First-principles data

LaAgAl4Ge2 (space group R-3m), (10-10) surface, 3.7 Å film by HSE → calculated bandgap energy 0.00 eV
Ag3AlAu4 (space group P4/mmm, No. 123) by HSE → calculated bandgap energy 0.00 eV
Ti5Ge (space group Cmmm), (100) surface, 7.8 Å film by HISS → calculated bandgap energy 0.00 eV
Au5La4Y (space group P4/mmm, No. 123), (1 1 0)-oriented surface, 5.2-Å-thick slab by HSE → calculated bandgap energy 0.00 eV
AsS2 (space group C2), sheet, 1 layer by rVV10 → calculated bandgap energy 2.01 eV
HfTiNb2Ge2 (space group Fmm2) by GGA-PBEsol → calculated bandgap energy 0.00 eV
Ag3C6KRb2 (space group C2/m, No. 12) by r²SCAN → calculated bandgap energy 2.71 eV
AgSc6Zr2 (space group P-62m, No. 189), (10-10)-oriented surface, 21.8-Å-thick slab by BEEF-vdW → calculated bandgap energy 0.00 eV
S2Sn (space group Pa-3, No. 205) by TPSS → calculated bandgap energy 0.00 eV [experiment: S2Sn (berndtite, P-3m1): band gap 2.1 eV]
HfNbPd (space group P4/nmm, No. 129), (1 0 0)-oriented surface, 8.5-Å-thick slab by HSE → calculated bandgap energy 0.00 eV
OZr2, (010) film, ≈8 Å thick, Zr → Sn substitution at the outermost Zr sites by HSE → calculated bandgap energy 0.00 eV
ordered In0.8Al0.2P0.4As0.6 (space group Cm, No. 8), (0 1 0)-oriented surface, 4.2-Å-thick slab by HISS → calculated bandgap energy 2.60 eV
C2InPTi4 (space group P-6m2, No. 187), (11-20)-oriented surface, 4.7-Å-thick slab by DFT-LDA → calculated bandgap energy 0.00 eV
CoCu3Ti4 (space group I4mm, No. 107), (1 0 0)-oriented surface, 10.7-Å-thick slab by r²SCAN → calculated bandgap energy 0.00 eV
RhTeBr (space group P3m1), sheet, 1 layer by evGW0@PBEsol → calculated bandgap energy 2.74 eV
Ti5Ru (space group P63/mmc) by HSE → calculated bandgap energy 0.00 eV